Within r²SCAN+rVV10, the Ir2 La2 Ni1(100) surface (#71) (4.3-Å-thick slab) is found to have an E_vac − EF of 2.7 eV.

the Mg6 N1 Si2(111) surface (#225) (19.5-Å-thick slab) was studied in hybrid DFT (HSE06) (remark: doubtful: it includes the strain energy of another functional's geometry), where its E_surf equals 0.7 J/m2.

the Al1 As1 In2 N2(100) surface (#44) (9.2-Å-thick slab) was studied in DFT (r2SCAN), where its E_vac − E_VBM equals 5.3 eV.

The (100) surface of SrMgAgSn2 (I-4m2) (9.2 Å film) was studied in hybrid DFT (HSE06) (remark: doubtful), where its E_vac − EF equals 3.6 eV.